- Zr3NbN4 in Pm-3m: GGA-PBE DOS near E_F (about ±0.2 eV) 0.385 states/eV per atom
- SiGe in P63/mmc: GGA-PBE DOS near E_F (about ±0.2 eV) 0.365 states/eV per atom, average Fermi velocity 11.04 10⁵ m/s, isotropic shear modulus μ (Hill approximation) 27.03 GPa, aggregate Young's modulus Y (VRH) 71.93 GPa, Poisson's ratio (Hill) 0.331, speed of sound (longitudinal, polycrystalline) 4.872 km/s
- Pt4SiGe3 in Pm, -0.5% biaxial strain in the (010) plane: PW91 DOS near E_F (about ±0.2 eV) 0.242 states/eV per atom
- Ni2AsSb in P-6m2, +3% uniaxial strain along [11-20]: r²SCAN DOS near E_F (about ±0.2 eV) 0.494 states/eV per atom, average Fermi velocity 6.013 10⁵ m/s, elastic strain energy 6.016 meV per atom, uniaxial stress (+ tensile, − compressive) 4.015 GPa
- palladium ditelluride in P-3m1, under biaxial strain of -3% in the (0001) plane, other dimensions fixed: GGA-PBEsol DOS near E_F (about ±0.2 eV) 0.470 states/eV per atom, elastic strain energy 26.23 meV per atom, average in-plane stress (σ_xx + σ_yy)/2 (tensile > 0) -6.271 GPa
- ordered Sn0.1Si0.9 in R3m, using the GeSi9 cell parameters: SCAN DOS near E_F (about ±0.2 eV) 0.060 states/eV per atom
- TlBi in Pm-3m: GGA-PBEsol DOS near E_F (about ±0.2 eV) 0.599 states/eV per atom
- Mn2Sb2O5 in P-3m1: rev-vdW-DF2 (remark: doubtful) DOS near E_F (about ±0.2 eV) 0.120 states/eV per atom, spin polarization near the Fermi level 67.94 %